Calculated properties

[GGA-PBEsol] alpha-cristobalite SiO₂ (101) surface carrying 4.9 × 10¹⁴ single silanols/cm², band of the bend of CH bonded to two C and Hf (mixed with the C-C stretch of CH bonded to two C and Hf; the 3rd highest in wavenumber of 7 such; 3 modes per cell) at the reacting site after the step O-H* + Hf(MeCp)2Me(OMe) → O-Hf(MeCp)Me(OMe)* + MeCpH, 1.6 nm² surface cell (remark: not checked against measurements; the product may have lower forms; rough, from few k-points): infrared intensity (per cell, summed over both in-plane directions) = 17 km/mol
[rev-vdW-DF2] Si(110) surface with all other sites capped by H, band of the bend of SiH bonded to three Si (2 modes per cell) at the reacting site after the step Ge2H6(g) → Ge2H5* + H* (at two bonded surface atoms (bare Si and bare Si)), 1.3 nm² surface cell (remark: not checked against measurements; the product may have lower forms): infrared intensity (per cell, field normal to the surface) = 31 km/mol
[rev-vdW-DF2] a-InGaZnO₄ surface at a coverage of 6.9 OH/nm², band of the bend of CH bonded to two C and O (mixed with the umbrella of CH3 bonded to C; 2 modes per cell) at the reacting site after the step O-AlMe(OiPr)* + H2O → O-Al(OH)(OiPr)* + CH4 (earlier: AlMe2(OiPr) monomer binds at O-H and loses Me as CH4), 1.2 nm² surface cell (remark: not checked against measurements; one small patch, and a learned potential made the glass; the product may have lower forms): infrared intensity (per cell, field normal to the surface) = 0.3 km/mol